{"formula": "free-standing (111) slab of polar orthorhombic (Pca21) HfO2 with 5 cation layers", "case": "polar axis c, in-plane lattice relaxed, with areas as cut, with 1 × (OH⁻ added on the positive face and H⁺ added on the negative face) per 45 Å² cell", "xc": "r²SCAN on r²SCAN+rVV10 geometries", "remark": "not checked against measurements", "γ_surf (mean of both faces, relative to the crystal and free H2O at 0 K) [J/m^2]": 1.0, "formation energy relative to monoclinic P21/c bulk and gas-phase H2O at 0 K [meV per cation]": 344.8, "relative energy of the parent bulk polymorph, referenced to bulk monoclinic P21/c [meV per cation]": 61.7, "total-energy change per pair of compensating surface charges, relative to the bare film, with H2O consumed (negative if favored) [eV]": -2.640}
{"formula": "loss of one F atom from adsorbed Al(CH3)2F to the Mo(111) surface, leaving Al(CH3)2* and F*", "xc": "r²SCAN+rVV10//rev-vdW-DF2", "remark": "this method puts whole depositions too far uphill", "energy of reaction with all species adsorbed separately [eV]": 0.69}
{"formula": "amorphous multicomponent oxide with In, Ga and Zn cations in a mole ratio of 2:1:3", "case": "O atom (bonded to 3 In and 1 Ga; 3.97 Å from the defect) at an O vacancy (charge +2; the missing O was bonded to 2 In and 1 Zn; nearest metals Zn at 2.1 Å, In at 2.2 Å, In at 2.3 Å, In at 3.3 Å and Zn at 3.5 Å)", "xc": "HSE06 on r²SCAN geometries", "remark": "such values missed their lab check; a learned potential made the glass", "C_Q (e²qQ/h) of ¹⁷O [MHz]": 2.88}
{"formula": "non-crystalline In-Zn oxide of metal composition In:Zn = 1:2", "case": "O atom (bonded to 1 In and 2 Zn; 3.52 Å from the defect) at an O vacancy (charge 0; the missing O was bonded to 2 In and 2 Zn; nearest metals In at 2.0 Å, Zn at 2.0 Å, Zn at 2.1 Å, In at 2.4 Å and Zn at 3.4 Å)", "xc": "DFT (r2SCAN)", "remark": "such values missed their lab check; a learned potential made the glass; it may ionize in a larger cell", "C_Q (e²qQ/h) of ¹⁷O [MHz]": 4.81, "ηQ": 0.42}
{"formula": "wurtzite GaN", "sg": "P63mc", "case": "interstitial C", "xc": "r²SCAN with HSE06 band edges", "remark": "a lower state may be missing; the host's gap may be too narrow", "double donor level (2+/+) above Ev [eV]": 1.46, "double donor level (2+/+) below Ec [eV]": 1.75, "donor level (+/0) above Ev [eV]": 2.32, "donor level (+/0) below Ec [eV]": 0.90, "acceptor level (0/-) above Ev [eV]": 3.00, "acceptor level (0/-) below Ec [eV]": 0.21}
{"formula": "L12 ZrIr3", "xc": "PBEsol + Boltzmann transport", "remark": "the same calculation in r2SCAN missed its lab check", "phonon-limited electrical resistivity at 295 K [μΩ cm]": 9.74, "phonon-limited electrical resistivity at 373 K [μΩ cm]": 12.3, "phonon-limited electrical resistivity at 673 K [μΩ cm]": 22.0}
{"formula": "loss of one H atom from adsorbed AlHCl to the Cu(111) surface, leaving AlCl* and H*", "xc": "harmonic transition-state theory on rev-vdW-DF2", "remark": "this method missed its lab check on barriers", "log₁₀ of the forward rate constant kf (s⁻¹) at 200 °C": 12.8, "log₁₀ of the forward rate constant kf (s⁻¹) at 300 °C": 12.8, "log₁₀ of the forward rate constant kf (s⁻¹) at 400 °C": 12.9, "log10 kb (s⁻¹ per site, unit coverages) at 300 °C": 10.7}
{"formula": "wurtzite GaN with Mg on 8.33% of the cation sites and Si on 8.33% of the cation sites", "case": "stress-free, one quasi-random Ga40Mg4Si4N48 cell", "xc": "r²SCAN+rVV10", "remark": "not checked against measurements", "κ⊥ (static, perpendicular to c, fixed strain)": 9.58, "static dielectric tensor component ε33 at fixed strain": 10.59}
{"formula": "reaction Si2H6* → 2 SiH3* on Si-terminated C54-TiSi2(111) precovered with 4.4 CH3CH(CH3)O per nm²", "case": "lateral cell area: 1.36 nm²", "xc": "harmonic transition-state theory on r²SCAN+rVV10//rev-vdW-DF2", "remark": "the same calculation in rev-vdW-DF2 missed its lab check on clean surfaces' barriers; the layer has a lower arrangement that the search missed; the surface itself rearranges; counts from the reactant's rearranged layer; the top may be too high, as its layer is in a higher form than the reactant's; the search may have missed a lower arrangement of the layer; only an estimate, as no saddle converged", "log10(sr) at 300 °C, with sr the reactive sticking coefficient without blocking by the layer": -14.0}
{"formula": "gaseous IrMe2⁺", "case": "triplet, cation of: dimethyliridium", "xc": "B2GP-PLYP-D3(BJ)//ωB97X-D3(BJ)", "remark": "the singlet is spin-contaminated, so the true gap is probably about twice this", "singlet–triplet electronic energy gap (ES − ET) [eV]": 0.26}
{"formula": "Si2N2O", "sg": "No. 36", "case": "point defect B_Si, charge +1, spin 1, about C1 symmetry, nucleus: B with 1 O at 1.42 Å and 3 N at 1.53 to 1.65 Å, part of the defect, 1.63 Å from the atom with the most spin", "xc": "DD-PBE0 on HSE06 geometries", "isotropic ¹¹B hyperfine coupling constant [MHz]": -16.6, "dipolar hyperfine coupling T of ¹¹B (A∥ = a_iso + 2T) [MHz]": 0.96, "¹¹B nuclear quadrupole coupling eQV_zz/h [MHz]": -1.14, "spin density integrated over the atom's Voronoi cell [electrons]": -0.024}
{"formula": "hydrolytic cleavage of Si–H by liquid water in the Si(GeH3)2(SiH3)–H cluster representing SiGe", "case": "3 additional explicit water molecules, pure water, associative mechanism", "xc": "ωB97M-V/C-PCM//B3LYP-D4", "remark": "this method missed its lab check; in ωB97M-V/SMD it lies below a neighboring minimum, so is no barrier from that side", "Gibbs free energy of the first transition state (Si-O bond formation and 2 H transfers) relative to the separated reactants at 25 °C [kJ/mol]": 121.2}
{"formula": "CH3CH2CH_ads → CH3CH2C_ads + H_ads on silicon-terminated TaSi2(10-12)", "xc": "RPBE//rev-vdW-DF2", "remark": "not checked against measurements", "energy of reaction with all species adsorbed separately [eV]": -0.15}
{"formula": "Mo(CO)5 on Si-terminated tetragonal MoSi2(112) with 15.7 preadsorbed Si atoms/nm²", "case": "lateral cell area: 1.65 nm²", "xc": "rev-vdW-DF2", "remark": "this method missed its lab check on clean surfaces; the search may have missed a lower arrangement of the layer; the layer is metastable", "ΔE_form (ref. Mo(s), CH4(g), H2O(g), H2(g)) [eV]": 8.32, "change in adsorbate binding energy from the clean surface (positive = weakened, negative = strengthened) [eV]": -0.10}
{"formula": "methylated silica glass (SiCOH) with three Si atoms per methyl group (simulation cell Si30C10O55H30)", "case": "one He atom", "xc": "PBE0-D3(BJ) on r²SCAN+rVV10 geometries", "remark": "not checked against measurements; the glass is a bond-switching model", "E_sol (most stable site, vs. free gas, < 0 if bound, median of 5 cells) [eV]": -0.05}
{"formula": "baddeleyite (ZrO2)", "case": "point defect F_O, charge 0, spin 1/2, on the O site with 3 Zr at a mean 2.09 Å, about C1 symmetry, nucleus: Zr with 7 O at 2.07 to 2.29 Å, 3.32 Å from the atom with the most spin", "xc": "hybrid DFT (HSE06)", "remark": "hardly checked against measurements for such a metal; much of the isotropic part may be the PAW potential's error; the isotropic part is numerically unsure by about 3 MHz; the orbital term is left out, and may be large; the isotropic part lacks core polarization", "zirconium-91 principal hyperfine coupling (smallest in magnitude) [MHz]": 9.04, "intermediate-magnitude principal value of the ⁹¹Zr hyperfine tensor [MHz]": 13.5, "⁹¹Zr principal hyperfine coupling constant of largest magnitude [MHz]": 16.1}